Formula; System; Theory; Number of adsorbate–surface bonds averaged over the molecules [per molecule]; Average adsorbate–substrate bond length d(O–Pt) [Å]
clean platinum (111) surface; ordered monolayer of the phosphonic acid C12H11O3P (R-PO(OH)2 → RPO3H* + ½ H2, R = biphenyl-4-yl), 3.75 molecules per nm², 1 per cell; rev-vdW-DF2; 2; 2.16